{"compound": "transition state of the gas-phase silylation ScCp2Cl + SiH4 → Sc(SiH3)CpCl + CpH", "system": "on the S = 0 spin surface", "method": "ωB97X-D3(BJ)", "abs(ν_imag) [1/cm]": 176, "length of the additional Sc-H bond between the two reactants [Å]": 2.07, "Sc–H Mayer BO (additional inter-reactant bond)": 0.13, "net charge of the first reactant fragment from Hirshfeld population analysis [e]": 0.15}
{"compound": "first transition state in the aqueous cleavage of the Zr-O bond of Zr(OH)3-OSi(OH)3 (a cluster model of a silicate of Zr) by HF2⁻", "system": "3 further explicit waters, etchant at 1 mol/L, a path on which the metal first binds the new group; at this point: Zr-F forms", "method": "B3LYP-D4/C-PCM", "magnitude of the unstable-mode frequency [1/cm]": 71}
{"compound": "oxidative addition (OA) saddle point of the gas-phase reaction IrH(PF₃)₃ + Si₂H₆ → IrH(SiH₃)₂(PF₃)₃", "system": "on the S = 0 spin surface", "method": "ωB97X-D3(BJ)", "abs(ν_imag) [1/cm]": 88, "net charge of the first reactant fragment from Hirshfeld population analysis [e]": 0.06}